First-principles data

[r2SCAN meta-GGA] Sc3Au2In in P-3m1: states at the Fermi level per eV per atom of its element (Sc 3d) = 0.93, states at the Fermi level per eV per atom of its element (Au 5d) = 0.064, states at the Fermi level per eV per atom of its element (In 5s) = 0.016, states at the Fermi level per eV per atom of its element (In 5p) = 0.16